First-principles data

Within r²SCAN+rVV10, the reaction Al* + 3 F* + 2 HCl(g) → Al vacancy + AlFCl2(g) + 2 HF(g) at a top Al atom (originally bonded to 5 F) on glassy AlF3 (1.39 nm^2 surface supercell) (remark: this method missed its lab check on which materials etch; one site of one small amorphous model) is found to have a net reaction energy per atom removed of 4.83 eV.
Within r²SCAN+rVV10, the reaction La* + 3 F* + 2 CO(g) → La vacancy + LaF3(CO)2(g) at a top La atom (originally bonded to 9 F) on (0001) surface of LaF3 (1.33 nm^2 surface supercell) (remark: not checked against measurements) is found to have a net reaction energy per atom removed of 5.66 eV.
Within RPBE//r²SCAN+rVV10, the reaction Al* + 3 F* + 2 HI(g) → Al vacancy + AlFI2(g) + 2 HF(g) at a top Al atom (originally bonded to 3 F and 3 O) on (0001) surface of fluorinated α-Al2O3, 10.2 F atoms/nm² (reconstructed surface, 1.37 nm² cell) (remark: r2SCAN+rVV10 missed its lab check on which materials etch; the starting site has a lower form; the surface has many rebuilt forms, and lower ones may exist) is found to have a net reaction energy per atom removed of 3.40 eV.
The etch reaction LiF(s) + C2H6(g) → Li(C2H5)(g) + HF(g) of LiF (bulk) [Fm-3m] was studied in HSE06-D3(BJ)//r²SCAN+rVV10 (remark: only r2SCAN+rVV10 has a lab check's verdict), where its net reaction energy per atom removed equals 5.88 eV.
Within RPBE//r²SCAN+rVV10, the etch reaction ScF3(s) + HI(g) → ScF2I(g) + HF(g) of ScF3 (bulk) [Pm-3m] (remark: only r2SCAN+rVV10 has a lab check's verdict) is found to have a net reaction energy per atom removed of 2.68 eV.
Within ωB97M-V//r²SCAN+rVV10, the reaction Zn* + 2 Hacac(g) → Zn vacancy holding 2 H + Zn(acac)2(g) at a top Zn atom (originally bonded to 3 O) on clean wurtzite ZnO(10-10) surface (1.34 nm^2 surface supercell) (remark: r2SCAN+rVV10 missed its lab check on which materials etch) is found to have a net reaction energy per atom removed of -1.04 eV.
The reaction Hf* + 4 F* + 2 Si(CH3)3(OCH3)(g) → Hf vacancy + HfF2(OCH3)2(g) + 2 SiF(CH3)3(g) at a top Hf atom (originally bonded to 6 F) on glassy HfF4 (1.39 nm^2 surface supercell) was studied in r²SCAN+rVV10 (remark: this method missed its lab check on which materials etch; one site of one small amorphous model), where its net reaction energy per atom removed equals 2.71 eV.
The reaction Ga* + 3 F* + 3 SiCl4(g) → Ga vacancy + GaCl3(g) + 3 SiFCl3(g) at a top Ga atom (originally bonded to 5 F) on glassy GaF3 (1.39 nm^2 surface supercell) was studied in ωB97M-V//r²SCAN+rVV10 (remark: r2SCAN+rVV10 missed its lab check on which materials etch; one site of one small amorphous model), where its net reaction energy per atom removed equals 0.23 eV.
The reaction Hf* + 4 F* + 3 Hhfac(g) → Hf vacancy + HfF(hfac)3(g) + 3 HF(g) at a top Hf atom (originally bonded to 6 F) on (100) surface of HfF4 (1.52 nm^2 surface supercell) was studied in RPBE//r²SCAN+rVV10 (remark: r2SCAN+rVV10 missed its lab check on which materials etch), where its net reaction energy per atom removed equals 1.63 eV.
Within ωB97M-V//r²SCAN+rVV10, the reaction Hf* + 4 F* + 3 Hacac(g) → Hf vacancy + HfF(acac)3(g) + 3 HF(g) at a top Hf atom (originally bonded to 5 F and 1 O) on a-HfO2 surface, F surface density 6.7 nm⁻² (1.19 nm^2 surface supercell) (remark: r2SCAN+rVV10 missed its lab check on which materials etch; one patch of a glass that a learned potential made; the surface is metastable, as it has a lower form) is found to have a net reaction energy per atom removed of 3.93 eV.
Within RPBE//r²SCAN+rVV10, the reaction In* + 3 F* + CH3OH(g) → In vacancy + InF2(OCH3)(g) + HF(g) at a top In atom (originally bonded to 6 F) on (01-12) surface of InF3 (1.17 nm^2 surface supercell) (remark: r2SCAN+rVV10 missed its lab check on which materials etch) is found to have a net reaction energy per atom removed of 3.65 eV.
Within rev-vdW-DF2//r²SCAN+rVV10, the etch reaction 1/2 Y2O3(s) + 3 HCl(g) + 2 CO(g) → YCl3(CO)2(g) + 1.5 H2O(g) of Y2O3 (bulk) [Ia-3] (remark: only r2SCAN+rVV10 has a lab check's verdict) is found to have a net reaction energy per atom removed of -0.02 eV.
The reaction Zr* + 4 F* + 3 Hacac(g) → Zr vacancy + ZrF(acac)3(g) + 3 HF(g) at a top Zr atom (originally bonded to 6 F) on beta-ZrF4 (-111) (1.80 nm^2 surface supercell) was studied in RPBE//r²SCAN+rVV10 (remark: r2SCAN+rVV10 missed its lab check on which materials etch), where its net reaction energy per atom removed equals 1.59 eV.
Within HSE06-D3(BJ)//r²SCAN+rVV10, the reaction Co* + 2 Cl* + CH4(g) → CoCl(CH3)(g) + HCl(g) at the added Co atom (originally bonded to 4 Cl) on CoCl2(10-14) plus one CoCl2 unit (1.49 nm^2 surface supercell) (remark: r2SCAN+rVV10 missed its lab check on which materials etch) is found to have a net reaction energy per atom removed of 3.34 eV.
Within r²SCAN+rVV10, the etch reaction Co(s) + 2 H(Me2amd)(g) → Co(Me2amd)2(g) + H2(g) (Me2amd = N,N'-dimethylacetamidinate) of elemental Co in bulk form [P63/mmc] (remark: another spin state is close in energy) is found to have a net reaction energy per atom removed of 1.53 eV.
The reaction La* + 3 Cl* + Hacac(g) → La vacancy + LaCl2(acac)(g) + HCl(g) at a top La atom (originally bonded to 8 Cl) on LaCl3(10-10) (1.96 nm² cell) was studied in HSE06-D3(BJ)//r²SCAN+rVV10 (remark: r2SCAN+rVV10 missed its lab check on which materials etch), where its net reaction energy per atom removed equals 4.48 eV.